We ran LDA on Cs2 F5 Nb1 O1 Rb1 (I4mm) and found that its enthalpy of formation is -3.2 eV atom⁻¹.

We ran HSE06 on Ba2 Hg1 Ir1 N1 (P4/mmm) (remark: without LO-TO splitting) and found that its highest optical phonon frequency at Γ is 788 cm-1.

When Cu3Co (Immm) is calculated with N12, the DOS near EF (about ±0.2 eV) is 0.922 states/eV per atom, the average vF is 2.690 10⁵ m/s, the spin polarization near EF is -62.30 % and the largest local magnetic moment (spin contribution) is 1.247 μ_B.

When Mo2Re2FeCoGa2 (P-4m2) is calculated with PET-OMat-S (machine-learned potential), the enthalpy of formation is 0.1 eV atom⁻¹.

We ran WC on TiPd2 (I4/mmm) (at 5 GPa) and found that its DOS near EF (about ±0.2 eV) is 0.695 states/eV per atom and its average vF is 3.284 10⁵ m/s.

When C2 Se1 Sn1 Zr4 (P-6m2) ((0001)-plane biaxial strain: -0.75%) is calculated with PBEsol, the volume is 17 Å³/atom.

We ran r2SCAN on Ta2O5 (tantalum pentoxide) (C2/m) (remark: doubtful: it relaxed to a cell whose proportions differ from the given one's by over 8%) and found that its orientationally averaged effective hole mass (harmonic average) is 1.270 mₑ.

We ran MACE-MPA-0 (machine-learned potential) on O1 Se2 Te1 Y1 (P4/nmm) (remark: without LO-TO splitting) and found that its highest optical phonon frequency at Γ is 425 cm-1.